Calculated properties

Compound  Case  Theory  Remark  Result
pair of neutral Fe and Hg atoms in vacuum  lowest electronic state found, relative to the separate atoms  scalar-relativistic LDA  not checked against measurements  pair potential V(r) at r = 1.4 Å 30.23 eV; pair potential V(r) at r = 1.5 Å 19.78 eV; pair potential V(r) at r = 1.6 Å 12.69 eV; pair potential V(r) at r = 1.8 Å 4.813 eV; pair potential V(r) at r = 2 Å 1.309 eV; pair potential V(r) at r = 2.2 Å -0.071 eV
pair of neutral Co and Re atoms in vacuum  lowest electronic state found, relative to the separate atoms  scalar-relativistic r2SCAN  not checked against measurements  pair potential V(r) at r = 0.7 Å 708.7 eV; pair potential V(r) at r = 0.8 Å 393.4 eV; pair potential V(r) at r = 0.9 Å 225.6 eV
pair of neutral O and Ca atoms in vacuum  lowest electronic state found, relative to the separate atoms  scalar-relativistic LDA  not checked against measurements  pair potential V(r) at r = 0.1 Å 11701.6 eV; pair potential V(r) at r = 0.125 Å 8204.6 eV; pair potential V(r) at r = 0.15 Å 6038.5 eV; pair potential V(r) at r = 0.2 Å 3542.0 eV; pair potential V(r) at r = 0.25 Å 2218.7 eV; pair potential V(r) at r = 0.3 Å 1468.6 eV
pair of neutral Si and Cl atoms in vacuum  lowest electronic state found, relative to the separate atoms  scalar-relativistic LDA  not checked against measurements  pair potential V(r) at r = 0.4 Å 1141.8 eV; pair potential V(r) at r = 0.45 Å 828.7 eV; pair potential V(r) at r = 0.5 Å 611.5 eV; pair potential V(r) at r = 0.6 Å 354.3 eV; pair potential V(r) at r = 0.7 Å 221.1 eV; pair potential V(r) at r = 0.8 Å 146.1 eV